| Crystal | Space group | Method | Result |
|---|---|---|---|
| Ga3AsTe3 | Cm | r2SCAN+rVV10 | shear modulus 27.0 GPa; Young's modulus 67.0 GPa; Poisson ratio 0.24; density 5.59 g/cm³; hydrostatic bulk modulus 42.7 GPa; universal anisotropy index 0.73 |
| NiLaN<sub>3</sub> | C2/m | r²SCAN | gap slope with pressure -16.2 meV/GPa; theoretical gap slope with log volume 1.09 eV; theoretical least direct gap slope with log volume -0.27 eV; hydrostatic bulk modulus 67.0 GPa |
| C19H16O2 | P-1 | r2SCAN+rVV10 | electron mass (at 11° from c) 2.4 m_e; electron mass (at 21° from the normal to the ac plane) 9.6 m_e; electron mass (at 19° from a) 10 m_e |
| InZr<sub>4</sub>C<sub>2</sub>Se | P-6m2 | r²SCAN | absorption of a small sphere in water (400 to 700 nm) 17 μm²/μm³; absorption of a small sphere in water (700 to 1350 nm) 5.8 μm²/μm³ |
| LaCo4Cu | P-6m2 | r²SCAN | resistivity times mean free path along worst axis 16.3 ×10⁻¹⁶ Ω m²; spin polarisation of current 44 % |
| WZn<sub>2</sub>CuO<sub>6</sub> | P1 | r2SCAN+U | Neel temperature 8.9 K; mean field temperature 13 K; Curie Weiss temperature -5.2 K; magnon bandwidth 8.7 meV; fastest magnon speed 4.7 km/s; slowest magnon speed 0.72 km/s |
| AlNiTa | Imma | r²SCAN | interband ε2 (3 eV) 14; interband ε2 (5 eV) 8.2 |
| LiNa<sub>3</sub>TeO<sub>5</sub> | P-1 | r2SCAN+SOC | valence spin splitting 0.00 meV; valence spin splitting coefficient α 0.00 eV Å; conduction spin splitting 0.00 meV; conduction spin splitting coefficient α 0.00 eV Å |
| Al<sub>2</sub>S<sub>3</sub> | Cmc2<sub>1</sub> | r2SCAN+rVV10 | electron mass (along c) 0.42 m_e; electron mass (along a) 0.66 m_e; electron mass (along b) 0.78 m_e |
| ZnCd<sub>2</sub>MgTe<sub>4</sub> | I-4 | r2SCAN+rVV10 | electrons per atom (filled shells, Cd 4d) 10; band centre from the valence band top (filled shells, Cd 4d) -8.18 eV; electrons per atom (filled shells, Zn 3d) 10; band centre from the valence band top (filled shells, Zn 3d) -6.59 eV; electrons per atom (filled shells, Te 5s) 1.9; band centre from the valence band top (filled shells, Te 5s) -10.68 eV |
| GaCu<sub>3</sub>Ti | Cmcm | r²SCAN | mean Bader basin volume (Ti) 10.1 Å³; mean Bader basin volume (Cu) 13.4 Å³; mean Bader basin volume (Ga) 14.4 Å³ |
| RhSe<sub>4</sub> | P2<sub>1</sub>/c | r2SCAN+rVV10 | interband ε2 (0.5 eV) 20; interband ε2 (0.75 eV) 16; interband ε2 (1 eV) 7.0; interband ε2 (1.25 eV) 5.1; interband ε2 (1.5 eV) 8.2; interband ε2 (2 eV) 13 |
| Tl<sub>4</sub>IBr<sub>3</sub> | Cmmm | r2SCAN+rVV10 | band centre from the valence band top (filled shells, Br 4p) -2.14 eV |
| CuOsZr<sub>3</sub> | Cmcm | r²SCAN | unscreened plasma energy of free electrons 3.19 eV; least unscreened plasma energy over polarisations 2.68 eV; lowest plasmon 17.32 eV; sunlight absorbed by an opaque piece 41 %; daylight through a 10 nm film 21 %; width of hyperbolic range 0.00 eV |
| Al<sub>2</sub>NiHf | P4/mmm | r²SCAN | states at the Fermi level per eV per atom of its element (Hf 5d) 0.70; states at the Fermi level per eV per atom of its element (Ni 3d) 0.33; states at the Fermi level per eV per atom of its element (Al 3p) 0.18 |
| OsSe<sub>2</sub> | C2/m | r2SCAN+rVV10 | mean Bader basin volume (Os) 15.5 Å³; mean Bader basin volume (Se) 23.8 Å³ |
| Sn<sub>2</sub>Mn<sub>3</sub>AgS<sub>8</sub> | R3m | r²SCAN | bulk modulus 69 GPa |
| GaCuPd | C2/m | r²SCAN | absorption of a small sphere in water (400 to 700 nm) 25 μm²/μm³; absorption of a small sphere in water (700 to 1350 nm) 4.8 μm²/μm³ |
| InBeNaF<sub>4</sub> | P2<sub>1</sub>/m | HSE06 | theoretical band gap 3.88 eV |
| pyrite-type CuSe<sub>2</sub> | - | r²SCAN | states at the Fermi level 0.57 per eV per atom |
| GaAgBa | C2/m | r²SCAN | permittivity at 633 nm (ε1) -1.8; permittivity at 633 nm (ε2) 14 |
| IrHf<sub>6</sub>Sb<sub>2</sub> | P-62m | r²SCAN | electrons per atom (filled shells, Hf 5d) 3.1; band centre from the Fermi level (filled shells, Hf 5d) -2.12 eV; electrons per atom (filled shells, Ir 5d) 7.8; band centre from the Fermi level (filled shells, Ir 5d) -3.60 eV; electrons per atom (filled shells, Sb 5s) 1.4; band centre from the Fermi level (filled shells, Sb 5s) -10.59 eV |
| ZrAg<sub>3</sub>F<sub>7</sub> | Cm | r²SCAN | gap slope with pressure -62.0 meV/GPa; theoretical gap slope with log volume 2.39 eV; theoretical least direct gap slope with log volume 1.47 eV; hydrostatic bulk modulus 38.5 GPa |
| Ba<sub>2</sub>Pd<sub>4</sub>GeBi<sub>3</sub> | P-4m2 | r2SCAN+rVV10 | nearest neighbours (Pd–Bi) 2.69 Å; nearest neighbours (Pd–Ge) 2.69 Å; nearest neighbours (Ba–Ge) 3.60 Å |